Simulation summary

When Pb substituting for Nb in HfNb2Mo8 in C2/m (16.7% Pb) is calculated with hybrid DFT (HSE06), the electronic DOS in a window of about ±0.4 eV centered on the Fermi energy is 0.477 states/eV per atom. When a (110)-oriented orthorhombic PbCl₂ surface (5.4 Å film) is calculated with mTASK, the ionization potential (IP) is 7.20 eV. When a free-standing 2D crystal of Hf₃S₃Se₂Te in Cm (2 layers) is calculated with r2SCAN+D3(BJ), the cleavage energy E_cl is 0.33 J/m^2. When a (112̄0)-oriented ordered Sn₀.₅Ge₁.₅C surface in P3m1 (3.6 Å film) is calculated with hybrid DFT (HSE06), the calculated energy gap is 0.60 eV. We ran PET-MAD-S 1.6 (machine-learned potential) on B substituting for C in tetragonal YC2 in I4/mmm (1 in 16) and found that its energy of substitution is 0.65 eV. When a neutral La interstitial in La2PdSi3 in P6/mmm (24-atom cell, from the pure elements) is calculated with hybrid DFT (HSE06) (remark: doubtful: it includes the strain energy of another functional's geometry), the E_form is 4.26 eV. In experiments on Fe (Im-3m), the band gap is 0 eV (a metal, no gap). We ran SCAN+rVV10 on Fe in P6/mmm and found that its calculated energy gap is 0.00 eV. When a (112̄0)-oriented Ba₂AgAuAs₂ surface in P6̄m2 (6.8 Å film) is calculated with DFT (r2SCAN), the surface energy γ is 0.78 J/m^2. We ran DFT (LDA) on the point defect Te(S) (site 1 of 3) in Ag₃AsS₄ in Pmn2₁ (1 in 16) and found that its calculated E_LUMO − E_HOMO is 0.151 eV. We ran DFT (r2SCAN) on the point defect Si(As) in Sc₈CAs₃S₃ in R3̄m (1 in 6) and found that its energy of substitution is 1.83 eV. When a (110)-oriented Sc₅Ag₄Zn surface in P4/mmm (7.2 Å film) is calculated with DFT (r2SCAN), the mean nearest-neighbor separation is 2.873 Å, the separation of the film's two opposite outermost atomic planes is 4.857 Å and the shortest interatomic contact is 2.819 Å. We ran DFT-PBEsol on the point defect Nb(Zr) (q = 0) in HfZrNb₂N₄ in P3m1 (32-atom cell) and found that its electronic DOS in a window of about ±0.4 eV centered on the Fermi energy is 0.289 states/eV per atom. When SrAgIn in P6̄2m is calculated with PET-OMAD-S (machine-learned potential), the mean atomic volume is 26.1 Å3/atom. When Mg2LaNbN4 in Pmn21 is calculated with hybrid DFT (HSE06), the lattice parameter a is 7.370 Å, the lattice parameter b is 5.954 Å and the lattice constant c is 5.444 Å. We ran DFT (r2SCAN) on the point defect Cu(Zn) in Hg₃ZnS₂Se₂ in Cmm2 (1 in 4) and found that its lattice parameter a is 8.300 Å, its lattice parameter b is 8.386 Å, its lattice constant c is 5.902 Å, its average nearest-neighbor distance at the 4-coordinate dopant site is 2.343 Å and its change in average atomic volume is -0.879 %. We ran HSE12 on a neutral S vacancy (site 2 of 3) in CdHg7S3Te5 in P1 (32-atom cell) and found that its calculated widest DOS gap near the Fermi level E_F is 1.299 eV and its calculated E_LUMO − E_HOMO is 1.299 eV. We ran PET-OMat-S (machine-learned potential) on MgZn3S2Se2 in Pm and found that its highest Γ-point phonon frequency of the simulation cell is 338.3 cm⁻¹ and its mixing enthalpy with respect to Pmn21 Zn₂SSe and Pmn21 Mg₂SSe is -1.888 meV per atom. We ran r2SCAN+rVV10 on the point defect Ca(La) in rhombohedral LaFeO₃ (25% Ca) and found that its electronic DOS in a window of about ±0.4 eV centered on the Fermi energy is 0.260 states/eV per atom, its spin polarisation in the vicinity of the Fermi level is -15.85 %, its total spin magnetic moment of the cell is 17.69 μB and its maximum spin magnetic moment on a single atom is 3.710 μB. We ran r2SCAN+rVV10+SOC on I substituting for Te (site 2 of 3) in Cd3SeTe2 in P-4m2 (1 in 8) (remark: doubtful: it includes the strain energy of another functional's geometry) and found that its energy of substitution is 0.82 eV. When a (110)-oriented WRu₂Si surface in P4/mmm (4.0 Å film) is calculated with hybrid DFT (HSE06), the electronic DOS in a window of about ±0.2 eV centered on the Fermi energy is 0.826 states/eV per atom. We ran sX-LDA on Ga₂Al₂P₃Sb in C2 and found that its calculated widest DOS gap near the Fermi level E_F is 1.382 eV and its calculated E_LUMO − E_HOMO is 1.382 eV. When a (100)-oriented Sc₅GeTe₄ surface in I4/m (13.7 Å film) is calculated with HSE03, the calculated energy gap is 0.00 eV. When the point defect Vac(S) (q = 0) (next to 1 Nb and 2 Sn) in NbMoSn₂S₈ in Pmm2 (24-atom cell, from the pure elements) is calculated with rev-vdW-DF2 (remark: doubtful: it includes the strain energy of another functional's geometry), the E_form is -0.07 eV. We ran vdW-DF-cx on a (110)-oriented YTaO₄ surface in I4₁md (12.2 Å film) (remark: doubtful: it includes the strain energy of another functional's geometry) and found that its surface energy γ is 1.12 J/m^2. We ran r2SCAN+D4 on a (110)-oriented Sr₂CdPAs surface in Cmc2₁ (12.6 Å film) and found that its ionization potential (IP) is 2.84 eV. We ran WC on Cr2Al3 in P4132 and found that its electronic DOS in a window of about ±0.4 eV centered on the Fermi energy is 0.787 states/eV per atom. When a neutral Zr vacancy (next to 6 S) in Zr3S4Se2 in P-3m1 (36-atom cell) is calculated with mTASK (remark: doubtful: the moment doesn't fit the electron count, so bands are partly filled on this k-mesh), the total spin magnetic moment of the cell is 3.027 μB and the maximum spin magnetic moment on a single atom is 0.394 μB. We ran hybrid DFT (HSE06) on a (110)-oriented Pb₂HgO₂Cl₂ surface in C2/m (11.0 Å film) and found that its surface energy γ is 0.27 J/m^2. We ran rev-vdW-DF2 on a sheet of Ga4Se3S in Cm (1 layer) and found that its calculated energy gap is 1.99 eV. We ran revPBE0 on Mg8PSe7 in Imma (middle pair) (remark: doubtful) and found that its calculated widest DOS gap near the Fermi level E_F is 2.266 eV. When the (100) surface of Mg3ZnO4 in Imm2 (3.5 Å film) is calculated with r2SCAN+D3(BJ), the ionization potential (IP) is 5.33 eV. When Ga₂Al₄N₅As in Cm is calculated with OFR2, the electronic DOS in a window of about ±0.4 eV centered on the Fermi energy is 0.037 states/eV per atom.